Calculations on Ba6Ni5O15 (R32) (-1% biaxial strain in the (10-10) plane) with PET-OMat-S (machine-learned potential) yield a strain energy of 1.822 meV per atom and an average in-plane normal stress (+ tensile, − compressive) of -2.030 GPa.
Calculations on GaIrTiMg (F-43m) with DFT-PBEsol yield an E_form of -0.57 eV atom⁻¹.
Calculations on Zn2Cd2SeTe3 (Pmm2) with Stillinger-Weber (force field) yield a Hill shear modulus of 22.65 GPa, an isotropic Young's modulus in the Voigt–Reuss–Hill (VRH) scheme of 59.32 GPa, a highest zone-center phonon frequency of the computed cell of 294.4 cm^-1, an energy per atom referenced to the Fmm2 atomic arrangement of 4.015 meV per atom, a νH of 0.309 and a polycrystalline longitudinal sound velocity of 3.774 km s⁻¹.
Calculations on Zn2PN3 (Cmc21) (+2% biaxial strain in the (001) plane) with DSH yield a theoretical smallest direct gap of 5.244 eV.
Calculations on GeSb (germanium antimonide) (R3m) with r2SCAN+rVV10 yield a C33 of 24.94 GPa, a C44 of 13.92 GPa and a νH of 0.226.
Calculations on RuTiSi (Pnma) (under uniaxial strain of -1% in the [010] direction) with DFT-HSE06 yield a strain energy of 0.937 meV per atom and a σ (uniaxial, tension positive) of -1.953 GPa.
Calculations on Ni5Sn (Cmmm) with r2SCAN-L (remark: doubtful: it includes the strain energy of another functional's geometry) yield an E_form of -0.05 eV atom⁻¹.
Calculations on FeMnGe (Pmmn) (pressure: 8 GPa) with LDA (VWN) yield a D(E) averaged from about 0.2 eV below to about 0.2 eV above EF of 0.668 states/eV per atom, a spin polarization around the Fermi energy of -32.81 % and a maximum site-projected spin moment of 2.599 μB.